Simulation summary

Calculations on BaGdFe4O7 (space group P21) with r2SCAN+U yield a mass per unit volume of 5.62 g/cm^3 and a ΔE vs. competing phases of 55 meV per atom.
Calculations on PmAg<sub>3</sub>Te<sub>3</sub> (space group R-3, no. 148) with DFT-HSE06 yield a mass per unit volume of 7.04 g/cm^3 and a ΔE vs. competing phases of -22 meV per atom.
With DFT-PBEsol, we obtain for phenacite-type germanium nitride a mass per unit volume of 5.25 g/cm^3 and a ΔE vs. competing phases of -150 meV per atom. Experiment gives Ge3N4 (hexagonal) a density of 5.25 g/cm³ (powder, 298 K).
With DFT-r2SCAN, we obtain for NaInCl<sub>3</sub> (space group R3, no. 146) a mass per unit volume of 2.96 g/cm^3, a ΔE vs. competing phases of 27 meV per atom and an E<sub>coh</sub> per atom of 3.04 eV per atom.